Simulation summary

| Formula | System | Functional | Remark | Impurity segregation energy at the most favourable site with respect to a substitutional lattice site in bulk RuAl (negative = exothermic) [eV] |
|---|---|---|---|---|
| Al-for-Ru substitution at the CSL interface of RuAl(110) and TiN(111) (Ti-terminated) | 1.64 nm² per antisite atom, 13:21 surface unit cells, rotation angle 11.3°, misfit strains of 1.7% and -1.2% taken up by TiN | RPBE | not checked against measurements; an idealized interface, with no sites tried inside the TiN | -0.08 |
| Cu_Ru substitutional defect at the coincidence interface between RuAl(110) and O-terminated SiO₂(0001) (α-quartz) | one impurity atom per 1.26 nm², near-coincidence match of 10:6 surface cells, in-plane rotation 0°, misfit accommodated by straining SiO₂ 1.1% and -1% | RPBE | not checked against measurements; an idealized interface, with no sites tried inside the SiO2; the partner has distorted; the host has moments that may be an artifact; the interface was relaxed in a higher electronic state | -1.11 |